At the PBEsol on HSE06 geometries level, niobium incorporated on the hafnium sublattice paired with lanthanum incorporated on the hafnium sublattice in m-HfO<sub>2</sub> (charge +1, spin 1/2, about C1 symmetry, nucleus: Hf with 7 O at 2.03 to 2.28 Å, 2.21 Å from the atom with the most spin) (remark: the isotropic part lacks core polarization) shows an isotropic ¹⁷⁷Hf hyperfine coupling a of -0.40 MHz and an axial ¹⁷⁷Hf hyperfine coupling b (A∥ = a + 2b) of 3.01 MHz.

According to HSE06, lithium incorporated on the gallium sublattice paired with hafnium incorporated on the gallium sublattice in β-Ga<sub>2</sub>O<sub>3</sub> (charge 0, spin 1/2, on the Ga site with 6 O at a mean 2.00 Å and the Ga site with 6 O at a mean 2.00 Å, about C1 symmetry, nucleus: Hf with 6 O at 1.93 to 2.23 Å, part of the defect, 4.73 Å from the atom with the most spin) (remark: the isotropic part lacks core polarization) has an isotropic ¹⁷⁷Hf hyperfine coupling a of -0.12 MHz and an axial ¹⁷⁷Hf hyperfine coupling b (A∥ = a + 2b) of 0.03 MHz.

At the HSE06 level, zirconium incorporated on the lanthanum sublattice paired with hafnium incorporated on the lanthanum sublattice in hexagonal La<sub>2</sub>O<sub>3</sub> (charge +1, spin 1/2, about Cs symmetry, nucleus: Hf with 6 O at 2.12 to 2.14 Å, part of the defect, 4.0 Å from the atom with the most spin) (remark: this charge is never the stable one; the isotropic part lacks core polarization) shows an isotropic ¹⁷⁷Hf hyperfine coupling a of 17.8 MHz and an axial ¹⁷⁷Hf hyperfine coupling b (A∥ = a + 2b) of 0.57 MHz.

At the DD-PBE0 on HSE06 geometries level, tungsten incorporated on the hafnium sublattice paired with aluminum incorporated on the zirconium sublattice in ordered Hf<sub>0.5</sub>Zr<sub>0.5</sub>O<sub>2</sub> (Pc) (polar orthorhombic phase, Hf and Zr in alternate (001) planes, charge +2, spin 1/2, about C1 symmetry, nucleus: Hf with 7 O at 2.00 to 2.31 Å, 2.28 Å from the atom with the most spin) (remark: the isotropic part lacks core polarization) shows an isotropic ¹⁷⁷Hf hyperfine coupling a of -10.6 MHz and an axial ¹⁷⁷Hf hyperfine coupling b (A∥ = a + 2b) of -0.34 MHz.

According to HSE06, B on Si's site next to N on O's site in HfSiO4 (I41/amd) (charge -1, spin 1/2, about Cs symmetry, nucleus: Hf with 7 O at 2.12 to 2.30 Å and 1 N at 2.18 Å, 2.18 Å from the atom with the most spin) (remark: the isotropic part lacks core polarization) has an isotropic ¹⁷⁷Hf hyperfine coupling a of -25.7 MHz and an axial ¹⁷⁷Hf hyperfine coupling b (A∥ = a + 2b) of 1.32 MHz.

According to PBEsol on HSE06 geometries, Hf on Ga's site in zinc-blende GaP (F-43m) (charge 0, spin 1/2, about D2 symmetry, nucleus: Hf with 4 P at 2.49 Å, part of the defect and with the most spin) (remark: hardly checked against measurements for such a metal; the orbital term is left out, and may be large; the isotropic part lacks core polarization) has an isotropic ¹⁷⁷Hf hyperfine coupling a of 6.47 MHz and an axial ¹⁷⁷Hf hyperfine coupling b (A∥ = a + 2b) of 7.88 MHz.

According to PBEsol on HSE06 geometries, Ge on Y's site next to Hf on Y's site in cubic Y2O3 (Ia-3) (charge -1, spin 1/2, on the Y site with 6 O at a mean 2.28 Å and the Y site with 6 O at a mean 2.28 Å, about C1 symmetry, nucleus: Hf with 6 O at 1.97 to 2.22 Å, part of the defect, 3.86 Å from the atom with the most spin) (remark: the isotropic part lacks core polarization) has an isotropic ¹⁷⁷Hf hyperfine coupling a of -0.63 MHz and an axial ¹⁷⁷Hf hyperfine coupling b (A∥ = a + 2b) of 0.07 MHz.